{"formula": "Q³ α-cristobalite SiO2(101) surface (4.9 SiOH nm⁻²)", "case": "band of the bend of OH bonded to Si (2 modes per cell) at the reacting site before the step O-HfCl3* + H2O → O-HfCl2(OH)* + HCl (earlier: HfCl4 binds at O-H and loses Cl as HCl), computational cell 1.6 nm² in area", "xc": "rev-vdW-DF2", "remark": "such values missed their lab check in r2SCAN+rVV10; less sure, as it couples to atoms that were held", "harmonic vibrational frequency (intensity-weighted average) [cm⁻¹]": 847}
{"formula": "hydroxylated m-HfO2(-111) surface (OH coverage: 2.3 nm⁻² terminal, 2.3 nm⁻² bridging)", "case": "band of the bend of CH bonded to two C (the 6th highest in wavenumber of 9 such; 3 modes per cell) at the reacting site after the step OH* + aniline → NHPh* + H2O, computational cell 1.3 nm² in area", "xc": "r²SCAN+rVV10", "remark": "such values missed their lab check in r2SCAN+rVV10; the product may have lower forms", "harmonic vibrational frequency (intensity-weighted average) [cm⁻¹]": 1005, "harmonic wavenumber after deuteration (H → D) [cm⁻¹]": 877}
{"formula": "otherwise clean Si(001)-2×1", "case": "loss peak (mostly the Ge-H stretch of GeH bonded to three Si) in the infrared difference spectrum (after less before, reacting groups only, field normal to the surface, 20 cm-1 line width) of the step H* + H* → H2(g) (at the two atoms of one dimer (Si-H and Ge-H)), 2.4 nm² cell", "xc": "r²SCAN+rVV10", "remark": "the product may have lower forms", "harmonic frequency [cm⁻¹]": 2075}
{"formula": "sphalerite-type CdTe", "case": "interstitial H, charge +1, C3v symmetry, local vibrational mode: the 2nd highest of 2, a bend or wag of H across its bond to Te, 2-fold degenerate", "xc": "RPBE at r²SCAN's lattice", "harmonic frequency calculated in the 64-atom host supercell with one k-point [cm⁻¹]": 310}
{"formula": "β-phase Si3N4 (0001) surface with areal densities of 6.0 NH2/nm² and 6.0 NH/nm²", "case": "band of the scissor of NH2 bonded to Si (one mode per cell) at the reacting site after the step N-H* + SiMe3Cl → N-SiMe2Cl* + CH4, computational cell 1.5 nm² in area", "xc": "HSE06-D3(BJ)", "remark": "such values missed their lab check in r2SCAN+rVV10; the product may have lower forms", "harmonic frequency [cm⁻¹]": 1545}
{"formula": "hydroxylated α-Al2O3(0001) slab bearing 15.3 bridging OH per square nanometer of surface", "case": "band of the O-H stretch of hydrogen-bonded OH bonded to two Al and Hf (2 modes per cell) at the reacting site after the step O-H* + Hf(MeCp)2Me(OMe) → O-Hf(MeCp)2(OMe)* + CH4, computational cell 1.4 nm² in area", "xc": "DFT-PBEsol", "remark": "such values missed their lab check in r2SCAN+rVV10; the product may have lower forms", "harmonic vibrational frequency (intensity-weighted average) [cm⁻¹]": 3246}
{"formula": "H-covered Ge(001)-2×1, with its top layer of Si", "case": "band of the twist of SiH2 bonded to two Ge (2 modes per cell) at the reacting site before the step H* + H* → H2(g) (with both atoms from the first of two neighbouring top atoms that aren't dimerised (SiH-H and SiH-H); each site atom also has an outer H), computational cell 2.6 nm² in area", "xc": "r²SCAN+rVV10", "harmonic vibrational frequency (intensity-weighted average) [cm⁻¹]": 602, "harmonic wavenumber after deuteration (H → D) [cm⁻¹]": 427}
{"formula": "4H-SiC", "sg": "P6_3mc", "case": "complex formed by interstitial H and interstitial O, 4H polytype, charge -1, Cs symmetry, local vibrational mode: the 2nd highest of 4", "xc": "PBEsol at r²SCAN's lattice", "remark": "the structure may be metastable in r2SCAN", "harmonic vibrational frequency [cm⁻¹]": 1407}
{"formula": "gaseous Zr(OH)", "case": "name: hydroxozirconium", "xc": "ωB97X-D3(BJ)", "harmonic frequency ω_1 (of 4 modes, lowest first) [cm⁻¹]": 265, "harmonic frequency ω_2 (of 4 modes, lowest first) [cm⁻¹]": 284, "harmonic frequency ω_3 (of 4 modes, lowest first) [cm⁻¹]": 755, "harmonic frequency ω_4 (of 4 modes, lowest first) [cm⁻¹]": 3995}
{"formula": "BN", "sg": "F-43m", "case": "interstitial H, charge -1, C3v symmetry, local vibrational mode: the 2nd highest of 2, a bend or wag of H across its bond to B, 2-fold degenerate", "xc": "DFT (r2SCAN)", "harmonic vibrational frequency [cm⁻¹]": 1925, "harmonic vibrational frequency ω calculated with the smaller number of displacements used for comparing DFT functionals [cm⁻¹]": 1929, "harmonic vibrational frequency of the deuterated defect (H → D) [cm⁻¹]": 1413}
{"formula": "bixbyite In2O3", "case": "complex formed by a substitutional Si impurity at the In site and interstitial H, charge +2, C1 symmetry, local vibrational mode: the 5th highest of 7", "xc": "DFT (r2SCAN)", "remark": "its lab check passed, but had no case like this", "harmonic vibrational frequency [cm⁻¹]": 763, "harmonic LVM frequency ω with ³⁰Si instead of ²⁸Si as the defect Si atom [cm⁻¹]": 755, "¹⁸O-labelled mode wavenumber in the harmonic approximation (label replacing one ¹⁶O at 1.70 Å from the Si of the defect) [cm⁻¹]": 757}
{"formula": "InGaZnO4", "sg": "P2/m", "case": "complex formed by a substitutional Al impurity at the Ga site and an O-site vacancy, Ga and Zn ordered in rows, charge +2, C1 symmetry, local vibrational mode: the 3rd highest of 4, mostly of atoms other than the defect's Al", "xc": "HSE06 at r²SCAN's lattice", "remark": "its lab check passed, but had no case like this; the structure may be metastable in r2SCAN; may lie within the host's longitudinal optical band", "harmonic vibrational frequency [cm⁻¹]": 734}
{"formula": "H-terminated Si0.5Ge0.5(100)-(2×1) (one H per dimer atom)", "case": "band of the Si-H stretch of SiH bonded to two Ge and Si (one mode per cell) at the reacting site before the step Si-H* + MoO2Cl2 → Si-MoO2Cl* + HCl, computational cell 1.2 nm² in area", "xc": "DFT-PBEsol", "remark": "one random arrangement of the alloy", "harmonic frequency [cm⁻¹]": 2093}
{"formula": "AlN(0001) with 0.75 ML OH and 0.25 ML H2O on the top-layer Al atoms", "case": "band of the O-H stretch of hydrogen-bonded OH bonded to Al (one mode per cell), computational cell 1.0 nm² in area", "xc": "rev-vdW-DF2", "remark": "the slab has an unscreened polarization field", "harmonic frequency [cm⁻¹]": 3528}